DFT results

Formula; System; Theory; Remark; VBM depth below vacuum [eV]
GeBi2Te4; sheet; r2SCAN; doubtful; 5.3
MoTe2; sheet, +0.8% uniaxial strain in its plane, at right angles to a shortest lattice vector; HSE06@PBE; -; 5.0